PBE0-D3(BJ)//ωB97X-D3(BJ) gives the gas-phase dissociative ionization e⁻ + GeHMe2Cl → GeMe2Cl⁺ + H + 2 e⁻ (remark: not checked against measurements) a minimum energy thermochemically required for the reaction at 0 K of 10.31 eV.
transition-state theory on optB88-vdW//r²SCAN+rVV10 predicts that the reaction [C2H3O2]* + HfCpCl3 → Cl* + [C2H3O2]Hf(C5H5)Cl2 (HfCpCl3 = trichloro(cyclopentadienyl)hafnium) at a full inhibitor layer of acetic acid (bound by AcOH + NH2* → C2H3O2* + NH3; 4.3 per nm²) on amorphous Si3N4 with surface densities of 4.3 NH2 and 4.3 NH per nm² (cell footprint 1.16 nm², gas pressure set to 10 Pa) (remark: not checked against measurements; from a constrained structure, not a true saddle; its edge-sharing tetrahedra may be unusually reactive; one patch of a glass that a learned potential made; the slab has a lower form; the true top may be higher; with estimated vibrations) has an activation energy of the reaction from the adsorbed state, from the local Arrhenius slope at 250 °C of 1.30 eV, a log10 of the forward rate constant from the adsorbed state (s⁻¹) at 250 °C of 0.6 and a log10 of the reactive sticking coefficient at 250 °C of -10.3.
rev-vdW-DF2 gives the reaction 1/4 Mo(s) + MoO2F2(g) → 3/4 MoO2(s) + 1/2 MoOF4(g) (remark: this method missed its lab check, putting depositions too far uphill) a reaction energy from total electronic energies of -1.27 eV, a ΔG_rxn (200 °C, each gas at 1 bar) of -0.66 eV, a ΔG_rxn (300 °C, each gas at 1 bar) of -0.54 eV and a ΔG_rxn (400 °C, each gas at 1 bar) of -0.43 eV.
rev-vdW-DF2 gives Co on N's site in free-standing monolayer h-BN (remark: depends on the cell's size; not checked against measurements) a formation energy when neutral (from hcp Co and N2 gas) of 7.26 eV.
PBEsol ΔSCF on HSE06 geometries predicts that a Si atom (bonded to 4 C at 1.78 to 1.90 Å; bonded to the added C; 5.1 Å into the 4H-SiC from the interface) at interstitial C (charge 0; spin moment 2 μB; 6.4 Å into the 4H-SiC from the interface) in a stack of SiO2 film on (11-20)-oriented 4H-SiC (remark: atoms' shifts narrowly missed their lab check; one small model of the interface; the mean of any spin-split line; the frozen core made Si's shifts 12% too large in test molecules) has a Si 2p BE shift (reference: mean peak position inside defect-free 4H-SiC) of -0.33 eV.
transition-state theory on optB88-vdW//r²SCAN+rVV10 predicts that the reaction GaMe3 → C3H8Ga* + H* (by C-H scission, with the H going to the surface's N; GaMe3 = trimethylgallium) on bare TiN(100) (1.16 nm² cell, gas at 10 Pa) (remark: r2SCAN+rVV10 missed its lab check on sticking probabilities; with estimated vibrations) has a log10 of the forward rate constant from the adsorbed state (s⁻¹) at 250 °C of 0.9.
r²SCAN with HSE06 band edges gives a chromium interstitial (Cr_i) in cuprite (Cu2O) (μi = μi(pure element) for every species) (remark: a lower state may be missing; the guest may have taken a host atom's site; not checked against measurements) a formation energy (EF = Eg/2) of 1.55 eV and a most stable charge state with the Fermi level at midgap of 1 e.
HSE06 (relaxed in HSE06) predicts that fluorine substituting for oxygen in amorphous indium gallium zinc oxide (In:Ga:Zn = 1:4:1) (O site with bonds to Ga (1.81, 1.91 Å) and In (2.12 Å) before defect formation, εF at the CBM, μ = ½E(F2) and ½E(O2)) (remark: a learned potential made the glass; not checked against measurements; one site in one model) has a defect formation energy E^f[X^q] for q = +1 of -0.85 eV and a defect formation energy E^f[X^q] for q = -1 of 0.73 eV.
ωB97M-V/SMD//B3LYP-D4 gives the attack of HF2⁻ on Si(OH)F2-CH2SiH3 (a cluster representing SiC or SiCO) with Si–C cleavage in water (microsolvated by 3 extra waters, 1 mol/L etchant, associative route) (remark: this method missed its lab check; the change with temperature is unreliable; B3LYP-D4 and ωB97M-V disagree, so the saddle may be misplaced) a Gibbs energy of activation at 80 °C taken as the largest increase from the reactants or any preceding minimum of 117.5 kJ mol⁻¹ and a log10 of the pseudo-first-order Eyring rate constant per bond in s⁻¹ at 80 °C and 1 mol/L etchant of -4.5.
DFT-HSE06 predicts that an N vacancy close to the interface between SiO2 and the underlying Si3N4 (distance to interface 1 = 3.1 Å, in a-Si3N4, Si coordination number 3) (remark: one site in one model; a nearby site is lower; a lower state of another sort isn't counted; not converged with the cell's size; this method missed its lab check) has an effective correlation energy U for defect charge q = -2 of -1.29 eV and an effective correlation energy U for defect charge q = -3 of 1.36 eV.
ωB97M-V//r²SCAN+rVV10 gives an inhibitor layer of bis(dimethylamino)dimethylsilane (bound by SiMe2(NMe2)2 + H* → SiC4H12N* + C2H7N) on a-TiO2 slab with 4.1 surface OH per nm² (in-plane cell area 1.46 nm²) (remark: r2SCAN+rVV10 missed its lab check on layers' densities and losses; one patch of a glass that a learned potential made) a ΔE per molecule added, θ = 0 → 0.7 nm⁻² of -1.41 eV, a ΔE per molecule added, θ = 0.7 → 1.4 nm⁻² of -1.49 eV, a ΔE per molecule added, θ = 1.4 → 2 nm⁻² of -1.20 eV and a ΔE per molecule added, θ = 2 → 2.7 nm⁻² of -0.73 eV.
RPBE gives a single Rh adatom at a B step (with a triangular microfacet), with Cu in every second site of its edge, of Rh(111) (remark: the adatom is metastable, as it's lower once it enters or rearranges the surface; the added element's arrangement is assumed) an energy at the lower step edge relative to the terrace of -0.718 eV.
HSE06 on r²SCAN+rVV10 geometries predicts that the nonpolar orthorhombic Pbcn polymorph of HfO2 in which Nb occupies 3.12% of the metal positions and N occupies 1.56% of the anion positions (no applied stress, one SQS realization with cell contents Hf31NbO63N) (remark: not checked against measurements) has an energy relative to the polar orthorhombic Pca2_1 phase of -10.0 meV per formula unit.
DFT-r2SCAN gives off-center Cl_Ti in titanium silicide (TiSi2) (space group Cmcm, No. 63) a relaxation volume V_rel calculated with a supercell of 216 lattice sites of 14.3 Å^3, a distance from the point-defect atom to the closest silicon atom of 2.38 Å, an off-center displacement of the Cl defect atom of 0.80 Å and a Bader net charge of the chlorine atom forming the defect of -1.00 e.
HSE06 on r²SCAN geometries predicts that SiGe (F-43m) with Bi on 1.56% of the Ge sites (3.7×10²⁰ cm⁻³) (ordered alloy, periodic array of neutral dopants, at the undoped r2SCAN lattice, no spin-orbit coupling) (remark: this method missed its lab check) has a calculated bandgap shift upon doping, measured between the host-like band edges of -0.042 eV.
harmonic transition-state theory on r²SCAN+rVV10//rev-vdW-DF2 gives the reaction (CH3)2NNH2* → N(CH3)2* + NH2* on Ir(111) precovered with 11.6 F per nm² (1.03 nm² cell) (remark: the same calculation in rev-vdW-DF2 missed its lab check on clean surfaces' barriers; may be too fast, as any rise to the separated fragments isn't counted) a log10 k_fwd (s⁻¹) at 200 °C of 4.9, a log10 k_fwd (s⁻¹) at 300 °C of 6.5 and a log10 k_fwd (s⁻¹) at 400 °C of 7.6.
r²SCAN+rVV10 gives one Ca atom on free-standing graphene with a Stone-Wales defect (remark: not checked against measurements) a penetration barrier through the sheet from the landing site of 8.07 eV.
LDA on r²SCAN+rVV10 geometries predicts that a shorted capacitor of polar (Pca21) Hf0.5Zr0.5O2 (001) between Si-ended CoSi2(001) electrodes (8 cation planes thick, ordered alloy, fluorite-type CoSi2 strained to fit the film, abrupt single-domain model, polarization counted from cubic fluorite, with 1 O removed for each outermost cation at its top interface, polarized away from the top interface) (remark: not checked against measurements; the electrode is strained by up to 5.1%; includes any change in the interface's reconstruction) has an energy relative to the stoichiometric interface (O2 reference at 0 K, uncorrected) of 4.18 eV per O removed.
DFT-r2SCAN predicts that substitutional F at the O site in amorphous InGaZnO4 quenched at 270 K/ps (remark: a learned potential made the glass; not checked against measurements; some of its traps are shallow in r2SCAN, and may ionise in a larger cell) has a standard deviation of the ε(+1/-1) transition level across defect sites of 0.25 eV.
r²SCAN+rVV10 gives the reaction NH2* + H2S → SH* + NH3 (surface group's replacement) on GaN(10-10), with one NH2 on each top Ga and one H on each top N (0.99 nm² cell) a d(Ga-S) of the new bond, product of 2.24 Å.
B2GP-PLYP-D3(BJ)//ωB97X-D3(BJ) gives the gas-phase EI fragmentation pathway LaCl3(PH3) + e⁻ → LaCl2(PH3) + Cl⁺ + 2e⁻ (remark: not checked against measurements) a minimum energy thermochemically required for the reaction at 0 K of 18.43 eV.
r²SCAN+rVV10 predicts that the reaction [C6H13S]* + Hf(NMe2)4 → NMe2* + [C6H13S]Hf(NMe2)3 (Hf(NMe2)4 = tetrakis(dimethylamido)hafnium) at a full inhibitor layer of hexanethiol (bound by HexSH → C6H13S* + ½ H2; 6.1 per nm²), less one molecule per cell, on Cu (111), bare (in-plane cell area 1.48 nm²) (remark: not checked against measurements; from a constrained structure, not a true saddle) has a TS energy relative to separated reactants of 4.79 eV and an activation energy Ea referenced to the adsorbed state of 5.36 eV.
DFT-r2SCAN predicts that an O atom (bonded to 1 Ga and 3 Zn; 3.85 Å from the defect) at interstitial H (charge +1; as a hydroxyl; nearest metals Zn at 2.3 Å, Zn at 2.4 Å, Ga at 2.5 Å, Zn at 2.5 Å and Zn at 2.6 Å) in amorphous Ga-Zn mixed oxide with a molar Ga-to-Zn ratio of 1:2 (remark: not checked against measurements; a learned potential made the glass; without the cell's charged background, about 0.2 eV higher per unit of positive charge; with the core hole its sign may differ) has an initial-state ΔBE(O 1s) vs. the O mean in the defect-free film of 0.02 eV and an O 1s BE shift (initial state only, same atom, defective minus pristine) of 0.27 eV.
HSE06 on r²SCAN+rVV10 geometries predicts that Al-doped, O-deficient tetragonal HfO2 (P42/nmc) with Al on 18.8% of cation sites and compensating vacancies on 4.69% of O sites (no applied stress, one SQS realization with cell contents Hf26Al6O61) (remark: not checked against measurements; the tetragonal cell is distorted, and is tetragonal only on average) has a calculated bandgap energy (counting any defect levels) of 5.67 eV.